Computed values

formula; space group; functional; remark; calculated band gap [eV]
ZnGa2SiAs4; I-42m; GW (G₀W₀@r²SCAN); -; 1.80
DyFe3(BO3)4; P3121; HSE06 hybrid DFT; 4f levels left out; 3.77